Computed values

At the PBEsol level, a 2D sheet of SnPbBi₄Te₈ (remark: doubtful) shows an ionization energy of 5.2 eV.
At the PBEsol level, a 2D sheet of SnO (tin(II) oxide) shows an ionization energy of 5.4 eV.
At the PBE0@PBE level, a 2D sheet of In₅GaSe₆ (biaxially strained in plane by +1.5%) shows an ionization energy of 6.6 eV.
According to PBE0@PBE, a 2D sheet of InBr₃ (indium tribromide) has an ionization energy of 8.5 eV.
At the PBE level, a 2D sheet of CoBr₂ (cobaltous bromide) shows an ionization energy of 5.8 eV.
According to PBE, a 2D sheet of In₂SeS (remark: doubtful) has an ionization energy of 6.2 eV.
According to WC, a sheet of ZrSnS4 (-0.5% biaxial strain in its plane) has an ionization energy of 6.5 eV.
According to HSE06, a 2D sheet of Ti₂S₃Se has an ionization energy of 6.7 eV.
According to r2SCAN, a 2D sheet of Bi₂S₃ (bismuth sulphide) (at the lattice parameters of Bi₂Se₃) has an ionization energy of 6.8 eV.
At the r2SCAN level, a 2D sheet of SnZnO₂ (remark: doubtful) shows an ionization energy of 6.3 eV.
According to r2SCAN, a 2D sheet of BiInSeTe₂ has an ionization energy of 5.6 eV.
According to PBEsol, a sheet of Bi3GaTe6 has an ionization energy of 5.2 eV.